compound  space group  method  result
orthorhombic Al(HF2)F2  Cccm  DFT-HSE06  calculated band gap 10.24 eV
cubic Al2WN4  Fd-3m  DFT-r2SCAN  energy of formation -1.02 eV/atom
half-Heusler TiCoAs  -  DFT-r2SCAN  calculated band gap 1.46 eV
tetragonal Cu10ZnNiTe8  P-4  DFT-r2SCAN  volume 20.6 Å³/atom
orthorhombic K2SiH2F4  Imm2  evGW0 from PBE  least direct gap by evGW0 10.33 eV
monoclinic Th2Sb2AsS  P21/m  r2SCAN+rVV10  net moment 0.00 μB/atom
hexagonal La3MgAlS7  P63  DFT-r2SCAN  calculated band gap 2.78 eV
double perovskite Ba2InSbO6  -  G0W0 from r2SCAN (with r2SCAN's spin-orbit coupling added)  calculated least direct gap by G0W0 with spin-orbit coupling 3.08 eV; calculated excess of the least direct gap over the band gap by G0W0 with spin-orbit coupling 0.00 eV